Computed values

monoclinic InGaZnO4 in #10, pair made of the H interstitial and an O self-interstitial, Ga and Zn ordered in rows, charge -1, C1 but nearly Cs symmetry, atom: the defect's H, with 1 O as neighbours / r2SCAN (remark: the defect has a further local mode, which wasn't calculated) / distance H···O (to the nearest acceptor that the O-H faces) 1.99 Å / distance O···O (to the nearest acceptor that the O-H faces) 2.59 Å / angle O-H···O (to the nearest acceptor that the O-H faces) 119 degrees
monoclinic ZrO2 in P21/c, Al on Zr's site next to interstitial H, charge 0, C1 symmetry, atom: the defect's H, with 1 O as neighbours / r2SCAN / distance H···O (to the nearest acceptor that the O-H faces) 2.1 Å / distance O···O (to the nearest acceptor that the O-H faces) 2.62 Å / angle O-H···O (to the nearest acceptor that the O-H faces) 112 degrees